Calculated properties

cubic ZrN(100) on top of trigonal SrMg2Sb2(10-11) was studied in r²SCAN+rVV10, where its shortest interatomic distance across the interface equals 2.18 Å and its interface dipole equals -0.55 eV.
Within r²SCAN+rVV10, cubic Ba3SnO(111) on top of α-CaF2(111) is found to have a shortest interatomic distance across the interface of 2.25 Å and an interface dipole of -0.43 eV.
trigonal Cs2PtC2(11-20) on top of cubic In2O3(100) was studied in r²SCAN+rVV10, where its shortest interatomic distance across the interface equals 2.40 Å.
Within r²SCAN+rVV10, cubic Pd3Sn(110) on top of cubic GaP(110) is found to have a shortest interatomic distance across the interface of 2.29 Å and an interface dipole of -0.38 eV.